With HSE06 on r2SCAN geometries, we obtain for a Zn atom (neighbours O at 1.90 and 1.99 Å; H at 1.69 Å; nearest metal In at 2.77 Å; 1.69 Å from the defect) at an O vacancy holding one H (charge 0; as H on metal; the missing O was bonded to 2 In and 1 Zn; nearest metals Zn at 1.8 Å, In at 2.2 Å, In at 2.3 Å, Zn at 2.9 Å and Ga at 3.5 Å) in amorphous In-Ga-Zn-O (In:Ga:Zn = 2:1:2) (remark: not checked against measurements; a learned potential made the glass; it may ionize in a larger cell; the isotropic part lacks core polarization; this form is never the stable one in HSE06) a Fermi contact term a_iso for ⁶⁷Zn of 243 MHz, a zinc-67 principal hyperfine parameter A of smallest magnitude of 230 MHz, a ⁶⁷Zn hyperfine tensor eigenvalue of second-largest magnitude of 232 MHz and a principal ⁶⁷Zn HFCC (largest in magnitude) of 266 MHz.

With DFT (r2SCAN), we obtain for a Zn atom (neighbours O at 1.95, 1.96 and 1.96 Å; nearest metal Ga at 2.89 Å; 1.72 Å from the defect) at an O vacancy with one H 3.6 Å away (charge 0; as H on metal; the missing O was bonded to 3 In and 1 Ga; the metals nearest to the vacant site are Zn at 1.7 Å, Ga at 1.8 Å, In at 2.5 Å, Zn at 2.9 Å and Zn at 3.5 Å) in amorphous In-Ga-Zn oxide (In:Ga:Zn = 3:1:2) (remark: not checked against measurements; a learned potential made the glass; the isotropic part lacks core polarization; this form is never the stable one in HSE06) a Fermi contact term a_iso for ⁶⁷Zn of 159 MHz, a zinc-67 principal hyperfine parameter A of smallest magnitude of 151 MHz, a ⁶⁷Zn hyperfine tensor eigenvalue of second-largest magnitude of 151 MHz and a principal ⁶⁷Zn HFCC (largest in magnitude) of 176 MHz.

Calculations on a Zn atom (neighbours O at 1.93, 1.99, 2.03 and 2.05 Å; nearest metal Zn at 2.79 Å; 2.67 Å from the defect) at an O vacancy holding one H (charge 0; as H on metal; the missing O was bonded to 1 Ga and 2 Zn; nearest metals Zn at 1.8 Å, Zn at 2.1 Å, Zn at 2.7 Å, Ga at 2.7 Å and Zn at 2.8 Å) in amorphous Ga-Zn oxide (Ga:Zn = 1:5) with LAK on r2SCAN geometries (remark: not checked against measurements; a learned potential made the glass; the isotropic part lacks core polarization; this form is never the stable one in HSE06) yield a Fermi contact term a_iso for ⁶⁷Zn of 14.0 MHz, a zinc-67 principal hyperfine parameter A of smallest magnitude of 12.9 MHz, a ⁶⁷Zn hyperfine tensor eigenvalue of second-largest magnitude of 14.0 MHz and a principal ⁶⁷Zn HFCC (largest in magnitude) of 15.2 MHz.